Calculated properties

compound, system, theory, remark, result
"cleavage of chlorine from surface-bound Al(CH3)Cl2, with Al(CH3)Cl and Cl both staying adsorbed, on Al3Ti(110) terminated by aluminum", -, rev-vdW-DF2, this method puts whole depositions too far uphill, reaction energy (each species adsorbed separately) 0.22 eV
elementary step cyclo[C(CHCH)CCHCHCH]* + O* -> cyclo[C(CCH)CCHCHCH]* + OH* on the Rh(211) surface, -, RPBE//rev-vdW-DF2, not checked against measurements, reaction energy (each species adsorbed separately) -0.30 eV
reaction Ru(CH2CHCH2)2(cod)* + O* → Ru(CH2CHCH2)(CH2CHCH)(cod)* + OH* on Ru(0001), "cod: 1,5-cyclooctadiene", rev-vdW-DF2, this method puts whole depositions too far uphill, reaction energy (each species adsorbed separately) -1.85 eV
a-Al2O3 (7.2 OH/nm²), "reaction OH* + benzotriazole → C6H4N3* + H2O, 1.11 nm² of surface per supercell", HSE06-D3(BJ)//r²SCAN+rVV10, not checked against measurements; one patch of a glass that a learned potential made; other bonds change too; the slab has a lower form, reaction energy (from the separated reactants to the adsorbed products) -1.12 eV; reaction energy (from the separated reactants to the separated products) -0.42 eV; desorption energy of the gaseous product 0.70 eV
reaction Ir(cod)(Cp)* → Ir(Cp)* + cod* on Ir(111), "cod: 1,5-cyclooctadiene", rev-vdW-DF2, this method puts whole depositions too far uphill, reaction energy (each species adsorbed separately) -2.09 eV
decomposition of CH3CH2CH3* into CH3CHCH3* and H* over Si/Ti-terminated TiSi2(131) in the C54 phase (lattice constants ordered a < b < c), -, rev-vdW-DF2, not checked against measurements, reaction energy (each species adsorbed separately) 0.27 eV
the reaction Al(N(CH3)3)* → Al* + N(CH3)3* on Al/Co-terminated CoAl(110), -, rev-vdW-DF2, this method puts whole depositions too far uphill, reaction energy (each species adsorbed separately) 0.53 eV
clean copper (111) surface, "reaction Ru(EtCp)2 → Ru(EtCp)* + EtCp* (Ru(EtCp)2 = bis(ethylcyclopentadienyl)ruthenium), 0.88 nm² of surface per supercell", optB88-vdW//r²SCAN+rVV10, not checked against measurements, reaction energy (from the separated reactants to the adsorbed products) -0.44 eV
a-SiO2 (4.1 OH/nm²), "reaction O-H* + HfCpCl3 → O-Hf(C5H5)Cl2* + HCl (HfCpCl3 = trichloro(cyclopentadienyl)hafnium) at a full inhibitor layer of acetic acid (bound by AcOH + OH* → C2H3O2* + H2O; 3.4 per nm²), 1.45 nm² of surface per supercell", r²SCAN+rVV10, not checked against measurements; one patch of a glass that a learned potential made; the separated products may be too high; the slab has a lower form, reaction energy (from the separated reactants to the separated products) 0.26 eV
surface reaction SiSiSi_ads → Si2_ads + Si_ads on single-crystal Mo(110), -, RPBE//rev-vdW-DF2, not checked against measurements, reaction energy (each species adsorbed separately) -0.16 eV
reaction Ni(CH2CHCH2)(Cp)* → Ni(Cp)* + CH2CHCH2* on Al/Ni-terminated NiAl(110), -, RPBE//rev-vdW-DF2, this method puts whole depositions too far uphill, reaction energy (each species adsorbed separately) -0.71 eV
"CH3CHCH2* -> CH3CCH2* + H* on δ-Ni2Si(100) with Ni termination, in the b < a < c setting", -, optB88-vdW//rev-vdW-DF2, not checked against measurements, reaction energy (each species adsorbed separately) 0.66 eV
hydroxylated m-ZrO2(-111) slab carrying 4.5 bridging OH per nm², "reaction [C4H8O]H* + Ru(EtCp)2 → [C4H8O]Ru(EtCp)* + EtCpH (Ru(EtCp)2 = bis(ethylcyclopentadienyl)ruthenium) at a full inhibitor layer of butanal (bound by butanal + H* → C4H9O*; 3.0 per nm²), 1.33 nm² of surface per supercell", HSE06-D3(BJ)//r²SCAN+rVV10, not checked against measurements, reaction energy (from the separated reactants to the adsorbed products) 1.27 eV
reaction Al(CH3CH(CH2)CH3)(Cp)* → Al(CH3CH(CH2)CH3)* + (Cp)* on Al-terminated γ-TiAl(110), -, optB88-vdW//rev-vdW-DF2, this method puts whole depositions too far uphill, reaction energy (each species adsorbed separately) -0.25 eV
clean tungsten (110) surface, "reaction [S]* + Mo(NMe2)4 → NMe2* + [S]Mo(NMe2)3* (Mo(NMe2)4 = tetrakis(dimethylamido)molybdenum) at a full inhibitor layer of butanethiol (bound by BuSH → C4H9* + S* + ½ H2; 2.7 per nm²), less one molecule per cell,, 1.48 nm² of surface per supercell", r²SCAN+rVV10, not checked against measurements, reaction energy (from the separated reactants to the adsorbed products) -1.04 eV; reaction energy (from the separated reactants to the separated products) 1.99 eV
"cleavage of bromine from surface-bound AlBrI, with AlI and Br both staying adsorbed, on Al3Ta(110) terminated by aluminum", -, RPBE//rev-vdW-DF2, this method puts whole depositions too far uphill; the surface itself rearranges, reaction energy (each species adsorbed separately) 0.42 eV
the reaction IrF4* → IrF3* + F* on Al/Ir-terminated IrAl(110), -, r²SCAN+rVV10//rev-vdW-DF2, this method puts whole depositions too far uphill, reaction energy (each species adsorbed separately) -0.14 eV
a-HfO2 (6.7 OH/nm²), "reaction O-[C4H12NSi]* + Hf(NEtMe)4 → O-Hf(NEtMe)3* + [C4H12NSi]NEtMe (Hf(NEtMe)4 = tetrakis(ethylmethylamido)hafnium) at a full inhibitor layer of bis(dimethylamino)dimethylsilane (bound by SiMe2(NMe2)2 + H* → SiC4H12N* + C2H7N; 1.7 per nm²), 1.19 nm² of surface per supercell", optB88-vdW//r²SCAN+rVV10, not checked against measurements; one patch of a glass that a learned potential made; other bonds change too, reaction energy (from the separated reactants to the adsorbed products) -0.15 eV; reaction energy (from the separated reactants to the separated products) -0.68 eV
the reaction SiH3N(C(CH3)(NCH3))(CH3)* → Me-amd* + SiH3* on Si-terminated MnP-type RhSi(011) (axes b < a < c), "Me-amd: N,N'-dimethylacetamidinate", optB88-vdW//rev-vdW-DF2, not checked against measurements, reaction energy (each species adsorbed separately) -1.02 eV
"surface reaction CH3CHCH_ads → CH2CHCH_ads + H_ads on TiN(100), N/Ti termination", -, r²SCAN+rVV10//rev-vdW-DF2, not checked against measurements, reaction energy (each species adsorbed separately) 0.85 eV
"silicon oxycarbide (amorphous, 9 at% C, 0 at% H, model formula Si42C10O64)", "reaction Si-O + NH3 → Si-NH2 + H-O of one molecule with one Si-O bond, one representative site, d(Si–O) = 1.61 Å, ∠Si–O–Si = 129°, attacked Si bound to 4 O, leaving O to 2 Si", r²SCAN on r²SCAN+rVV10 geometries, the same calculation in r2SCAN+rVV10 missed its lab check on reaction energies; the glass is a bond-switching model; the attacked bond doesn't fully break, "reaction energy (from the free gas and the empty glass, negative if favourable) 1.04 eV"
amorphous Si3N4 with surface densities of 4.3 NH2 and 4.3 NH per nm², "reaction N-H* + RuCpEt(CO)2 → N-Ru(C5H5)(CO)2* + C2H6 (RuCpEt(CO)2 = dicarbonyl(cyclopentadienyl)(ethyl)ruthenium), 1.16 nm² of surface per supercell", HSE06-D3(BJ)//r²SCAN+rVV10, not checked against measurements; its edge-sharing tetrahedra may be unusually reactive; one patch of a glass that a learned potential made; the slab has a lower form, "reaction energy (from the separated reactants to the adsorbed products) 0.46 eV; reaction energy (from the separated reactants to the separated products) 0.86 eV; reaction energy (from the separated reactants to the separated products, with the surface annealed) 0.45 eV; desorption energy of the gaseous product 0.39 eV"
amorphous SiBCN with 8% H (modelled as Si28B24N54C8H10), "reaction Si-C + HF → Si-F + H-C of one molecule with one Si-C bond, at one 1.9 Å bond picked as typical, with the attacked Si bonded to 3 N and 1 C, and the leaving C to 2 B and 2 Si at angles of 99°, 107° and 119° to the bond", r²SCAN+rVV10, this method missed its lab check on reaction energies; the glass is a bond-switching model; other bonds change too; this glass's gap and easiest reactions may be those of defects; the molecule splits at another bond first, "reaction energy (from the free gas and the empty glass, negative if favourable) -0.23 eV"
"otherwise clean 2×1 surface of fully strained Si0.5Ge0.5(001) on Si, in-plane strain −2.0%", "reaction Cl* + H* → HCl(g) (recombinative desorption) at the two atoms of one dimer (Si-Cl and Ge-H), slab model with a 2.36 nm² lateral cell", rev-vdW-DF2//r²SCAN+rVV10, not checked against measurements; one random arrangement of the alloy, "reaction energy (to the separated products) 2.15 eV; reaction energy (to the adsorbed products, before desorption) 2.01 eV; desorption energy of the gaseous product 0.14 eV"